Calculated properties

When LaYIr4Si4 in #123 is calculated with r2SCAN meta-GGA, the electronic density of states at the Fermi level N(EF) is 0.35 per eV per atom.
When Rb3Ag2CrCl9 in #164 is calculated with r²SCAN+U+rVV10, the dNN(Cr–Cl) is 2.37 Å, the dNN(Ag–Cl) is 2.53 Å and the dNN(Rb–Cl) is 3.52 Å.